First-principles data

* alpha-Al2O3 (R-3c), Ag on Al's site, charge 0, spin 1, about C3 symmetry, nucleus: Al with 6 O at 1.82 to 1.99 Å, 3.25 Å from the atom with the most spin, mean of 3 alike: DD-PBE0 on HSE06 geometries (remark: the isotropic part lacks core polarization) isotropic ²⁷Al hyperfine coupling a -2.86 MHz, axial ²⁷Al hyperfine coupling b (A∥ = a + 2b) 0.39 MHz
* HfZrO4 (Pc), substitutional Zn impurity at the Hf site, spin state with total moment 0 μB for defect charge 0 and 1 μB for defect charge -1: HISS (remark: a lower electronic state was found; one charge is never the lowest (negative U); one vibration describes it poorly; the host also self-traps holes; such barriers missed their lab check, and real ones can be far lower) classical capture barrier from the configuration-coordinate curves (hole capture at charge -1) 0.52 eV